Calculated properties

Compound & Functional & Remark & Result \\
\hline
intragranular diffusion of Ru in bulk Cu & r2SCAN meta-GGA & this method missed its lab check & total activation energy for diffusion 2.39 eV \\
Si diffusion along the (11$\bar{2}$2)[1$\bar{1}$00] symmetric tilt grain boundary in hcp Ru & RPBE & the same calculation in r2SCAN missed its lab check & sum of migration energy along [1$\bar{1}$00] and any defect formation energy 3.49 eV; sum of migration energy along [11$\bar{2}$$\bar{3}$] and any defect formation energy 3.30 eV; activation energy in the easiest direction minus the bulk value -0.72 eV; ΔQ + E$_{seg}$ for the direction of lowest activation energy, with ΔQ = Q$_{gb}$ − Q$_{bulk}$ -1.04 eV \\